Computed values

Compound  Space group  System  Method  Remark  Result
trigonal SrCa2GeS4  P3_1, No. 144  -  r2SCAN  -  calculated band gap 1.41 eV
ZnAl2GeAs4  Cmc21  -  r2SCAN  -  electronic permittivity by r2SCAN 10.29
orthorhombic K2(NO2)(NO3)  Pmc2_1, No. 26  (110) surface  r2SCAN  -  ionization energy 4.70 eV
cubic Ni3ZnC  Pm-3m, No. 221  (111) surface, spin polarization neglected  r2SCAN  -  surface energy 2.02 J/m2
hexagonal Mg3Cd4S7  P6_3, No. 173  -  r2SCAN  -  calculated band gap 2.59 eV
Mg4NiO5  P2/m  -  r²SCAN+U  -  largest atomic moment 1.68 μB; magnetisation 0.00 T; lead of parallel spins over the best other order -50 meV per magnetic atom
monoclinic LaCuAl3  P2_1/m, No. 11  -  r2SCAN  -  net magnetic moment 0.00 μB/atom
tetragonal V3Cu4  I4/mmm, No. 139  -  r2SCAN  -  largest atomic moment 1.33 μB; magnetisation 0.00 T; size of the spin polarisation at Fermi level 0.00 %; lead of parallel spins over the best other order -52 meV per magnetic atom
cubic Hg3As2Se6  I-43m, No. 217  -  HSE06  -  calculated band gap 2.17 eV
orthorhombic Li5AlF8  Pmc2_1, No. 26  -  HSE06  -  calculated least direct gap 10.17 eV
rhombohedral YScN2  R-3m, No. 166  neutral scandium-site vacancy (VSc)  r2SCAN  unsure  change of the net moment by a vacancy 0.00 μB
monoclinic ScTa2C3  C2/m, No. 12  -  r2SCAN  -  calculated band gap 0.00 eV